{"formula": "BaSr2NiO4", "sg": "C2/c", "xc": "GW (G₀W₀@r2SCAN)", "calculated band gap Eg [eV]": 2.82}
{"formula": "V2ZnN", "sg": "P63/mmc, #194", "xc": "SG4", "remark": "without LO-TO splitting", "highest-frequency Γ mode without LO–TO splitting [cm^-1]": 673}
{"formula": "TaNbO2Br4I2", "sg": "Cm", "xc": "rVV10", "calculated Eg^dir [eV]": 0.929}
{"formula": "TaIr", "sg": "Cmmm, #65", "case": "at the lattice parameters of VIr", "xc": "DFT-PBEsol", "electronic DOS in a window of about ±0.2 eV centered on the Fermi energy [states/eV per atom]": 0.633, "Fermi-surface average of vF [10⁵ m/s]": 4.288}
{"formula": "Ge7S2Se2Te3", "sg": "C2/m, #12", "xc": "DFT-PBEsol", "formation energy from the elements [eV per atom]": -0.16}
{"formula": "LaAgO3", "sg": "R-3c", "xc": "WC", "electronic DOS in a window of about ±0.2 eV centered on the Fermi energy [states/eV per atom]": 0.198}
{"formula": "SrRuIrSi2", "sg": "I-4m2, #119", "xc": "PET-OMat-S (machine-learned potential)", "remark": "without LO-TO splitting", "highest-frequency Γ mode without LO–TO splitting [cm^-1]": 374}
{"formula": "Cs2HgIBr3", "sg": "Immm, #71", "xc": "PET-MAD-S 1.6 (machine-learned potential)", "modulus of rigidity (Hill average) [GPa]": 4.48, "Young's modulus E in the Hill approximation [GPa]": 11.98, "Poisson's ratio (Voigt–Reuss–Hill average)": 0.339, "speed of sound (longitudinal, polycrystalline) [km s⁻¹]": 2.007, "isotropic aggregate VS [km s⁻¹]": 0.991, "elastic Debye temperature θD [K]": 94.27}